Calculated properties

With DFT (r2SCAN), we obtain for Cs2AgLuF6 in No. 225 a Bader volume averaged over Cs sites of 33.7 Å³, a Bader volume averaged over Ag sites of 19.2 Å³, a Bader volume averaged over Lu sites of 11.5 Å³ and a Bader volume averaged over F sites of 15.6 Å³.
Calculations on Y5Cu2In in No. 140 with DFT (r2SCAN) yield a Bader volume averaged over Y sites of 20.1 Å³, a Bader volume averaged over Cu sites of 29.5 Å³ and a Bader volume averaged over In sites of 44.7 Å³.
Calculations on Ba2AgZn3In4 in P-4m2 with DFT (r2SCAN) yield a Bader volume averaged over Ba sites of 28.2 Å³, a Bader volume averaged over Ag sites of 25.0 Å³, a Bader volume averaged over Zn sites of 22.1 Å³ and a Bader volume averaged over In sites of 27.8 Å³.
Calculations on NaAuSn in No. 62 with DFT (r2SCAN) yield a Bader volume averaged over Na sites of 9.7 Å³, a Bader volume averaged over Au sites of 32.9 Å³ and a Bader volume averaged over Sn sites of 27.4 Å³.
With DFT (r2SCAN), we obtain for SrAg5Zn2 in No. 71 a Bader volume averaged over Sr sites of 20.0 Å³, a Bader volume averaged over Ag sites of 21.6 Å³ and a Bader volume averaged over Zn sites of 16.5 Å³.
Calculations on Mg2AgZn3 in No. 166 with DFT (r2SCAN) yield a Bader volume averaged over Mg sites of 6.8 Å³, a Bader volume averaged over Ag sites of 26.0 Å³ and a Bader volume averaged over Zn sites of 20.1 Å³.
With r2SCAN+rVV10, we obtain for MnFe2Te3 in No. 11 a Bader volume averaged over Mn sites of 12.9 Å³, a Bader volume averaged over Fe sites of 13.5 Å³ and a Bader volume averaged over Te sites of 36.2 Å³.
Calculations on CoNiP6 in C2/m with DFT (r2SCAN) yield a Bader volume averaged over Co sites of 10.4 Å³, a Bader volume averaged over Ni sites of 10.7 Å³ and a Bader volume averaged over P sites of 15.8 Å³.
With DFT (r2SCAN), we obtain for Cu2AgGa8 in No. 12 a Bader volume averaged over Cu sites of 14.4 Å³, a Bader volume averaged over Ag sites of 20.3 Å³ and a Bader volume averaged over Ga sites of 17.8 Å³.
With r2SCAN+rVV10, we obtain for C5H6N4OS in No. 15 a Bader volume averaged over C sites of 8.0 Å³, a Bader volume averaged over H sites of 3.3 Å³, a Bader volume averaged over O sites of 20.4 Å³, a Bader volume averaged over N sites of 14.5 Å³ and a Bader volume averaged over S sites of 31.3 Å³.
With r2SCAN+rVV10, we obtain for YScBiTe in R3m a Bader volume averaged over Y sites of 19.1 Å³, a Bader volume averaged over Sc sites of 12.5 Å³, a Bader volume averaged over Bi sites of 41.1 Å³ and a Bader volume averaged over Te sites of 40.5 Å³.
Calculations on Pd8InP2 in No. 12 with DFT (r2SCAN) yield a Bader volume averaged over Pd sites of 16.1 Å³, a Bader volume averaged over In sites of 15.5 Å³ and a Bader volume averaged over P sites of 12.0 Å³.
With r2SCAN+U, we obtain for NaYNiWO6 in P21 a Bader volume averaged over Na sites of 7.9 Å³, a Bader volume averaged over Y sites of 11.8 Å³, a Bader volume averaged over Ni sites of 8.8 Å³, a Bader volume averaged over W sites of 8.6 Å³ and a Bader volume averaged over O sites of 12.7 Å³.
Calculations on MnCu7Zn4 in No. 2 with DFT (r2SCAN) yield a Bader volume averaged over Mn sites of 11.4 Å³, a Bader volume averaged over Cu sites of 12.6 Å³ and a Bader volume averaged over Zn sites of 12.3 Å³.
Calculations on PrPtGa in Pnma with DFT (r2SCAN) yield a Bader volume averaged over Pr sites of 19.9 Å³, a Bader volume averaged over Pt sites of 26.6 Å³ and a Bader volume averaged over Ga sites of 16.7 Å³.
With r2SCAN+rVV10, we obtain for C18H18N6O12 in No. 2 a Bader volume averaged over C sites of 9.0 Å³, a Bader volume averaged over H sites of 5.1 Å³, a Bader volume averaged over O sites of 16.4 Å³ and a Bader volume averaged over N sites of 8.0 Å³.
With DFT (r2SCAN), we obtain for Ca3Cu8Sn4 in No. 186 a Bader volume averaged over Ca sites of 14.3 Å³, a Bader volume averaged over Cu sites of 15.4 Å³ and a Bader volume averaged over Sn sites of 27.2 Å³.
With DFT (r2SCAN), we obtain for La4RuAg3 in P4/mmm a Bader volume averaged over La sites of 23.8 Å³, a Bader volume averaged over Ru sites of 26.9 Å³ and a Bader volume averaged over Ag sites of 29.4 Å³.
Calculations on K3Ge2I7 in I4/mmm with r2SCAN+rVV10 yield a Bader volume averaged over K sites of 25.8 Å³, a Bader volume averaged over Ge sites of 18.2 Å³ and a Bader volume averaged over I sites of 52.3 Å³.
With r2SCAN+rVV10, we obtain for C8H10CuN6S2 in No. 2 a Bader volume averaged over Cu sites of 11.1 Å³, a Bader volume averaged over C sites of 9.3 Å³, a Bader volume averaged over N sites of 14.9 Å³, a Bader volume averaged over H sites of 5.4 Å³ and a Bader volume averaged over S sites of 29.9 Å³.
With r2SCAN+U, we obtain for Ca5Cr3O12 in Pnma a Bader volume averaged over Ca sites of 12.1 Å³, a Bader volume averaged over Cr sites of 7.9 Å³ and a Bader volume averaged over O sites of 15.9 Å³.
Calculations on Mg5Ag2Ga5 in C2/m with DFT (r2SCAN) yield a Bader volume averaged over Mg sites of 7.1 Å³, a Bader volume averaged over Ag sites of 26.3 Å³ and a Bader volume averaged over Ga sites of 27.9 Å³.
Calculations on Ni2RhSi2 in No. 12 with DFT (r2SCAN) yield a Bader volume averaged over Ni sites of 11.2 Å³, a Bader volume averaged over Rh sites of 16.2 Å³ and a Bader volume averaged over Si sites of 10.7 Å³.
With r2SCAN+rVV10, we obtain for ordered Cs0.5Li0.5PuS2 in No. 63 a Bader volume averaged over Cs sites of 34.7 Å³, a Bader volume averaged over Li sites of 3.3 Å³, a Bader volume averaged over Pu sites of 21.2 Å³ and a Bader volume averaged over S sites of 31.4 Å³.